{"compound": "monoclinic MnPS3(001) with a fcc Au(111) overlayer", "method": "r2SCAN+rVV10", "remark": "this method failed a lab check: work of separation", "W_sep [J/m²]": 0.478}
{"compound": "cubic CdSe(100) with a hexagonal VP(10-10) overlayer", "method": "r2SCAN+rVV10", "remark": "this method failed a lab check: work of separation", "W_sep [J/m²]": 1.31}
{"compound": "(01-12)-oriented α-Cr2O3 surface", "method": "r2SCAN", "ionisation energy [eV]": 5.11}
{"compound": "cubic VN(100) with a cubic ScPd3(100) overlayer", "method": "r2SCAN+rVV10", "W_sep [J/m²]": 2.90, "shortest nearest-neighbour distance across the interface [angstrom]": 2.08, "ΔΦ (ScPd3 relative to VN) [eV]": 0.284}
{"compound": "hexagonal BeO(11-20) with a cubic CaS(100) overlayer", "method": "r2SCAN+rVV10", "W_sep [J/m²]": 0.393, "shortest nearest-neighbour distance across the interface [angstrom]": 2.36, "interfacial dipole shift [eV]": -0.109}
{"compound": "orthorhombic YGe3(010) with a tetragonal Sn(100) overlayer", "method": "r2SCAN+rVV10", "W_sep [J/m²]": 1.91, "shortest nearest-neighbour distance across the interface [angstrom]": 3.10, "ΔΦ (Sn relative to YGe3) [eV]": 1.33}
{"compound": "monolayer WSi2N4 on NiSi2(110)", "method": "r2SCAN+rVV10 with HSE06 band edges", "remark": "this method failed a lab check: a barrier's change between two contacts, against spectra", "n-type Schottky barrier [eV]": 1.56, "p-type Schottky barrier [eV]": 1.13}
{"compound": "fcc Pb(100) contact on monoclinic AlNbO4(20-1), coincidence cell 2", "method": "r2SCAN+rVV10 with HSE06 band edges", "remark": "this method failed a lab check: a barrier's change between two metals on one substrate", "n-type Schottky barrier [eV]": 2.29, "p-type Schottky barrier [eV]": 2.83}
{"compound": "B2 HoMg(110) with a bcc Nb(110) overlayer", "method": "r2SCAN+rVV10", "W_sep [J/m²]": 2.91, "shortest nearest-neighbour distance across the interface [angstrom]": 3.02, "ΔΦ (Nb relative to HoMg) [eV]": 0.977}
{"compound": "orthorhombic IrSi(101) contact on cubic InAs(110)", "method": "r2SCAN+rVV10 with HSE06 band edges", "remark": "this method failed a lab check: a barrier's change between two metals on one substrate", "n-type Schottky barrier [eV]": -0.545, "p-type Schottky barrier [eV]": 0.836}
{"compound": "hexagonal NbSi2(10-10) contact on perovskite LaLuO3(100)", "method": "r2SCAN+rVV10 with HSE06 band edges", "remark": "this method failed a lab check: a barrier's change between two metals on one substrate", "n-type Schottky barrier [eV]": 2.53, "p-type Schottky barrier [eV]": 4.03}
{"compound": "P-4m2 InGaSb2(100) [zincblende (110)] on P63mc CdS(10-10)", "method": "r2SCAN+rVV10 with HSE06 band edges", "ΔEv (InGaSb2 relative to CdS) [eV]": 1.91, "ΔEc (InGaSb2 relative to CdS) [eV]": -0.164}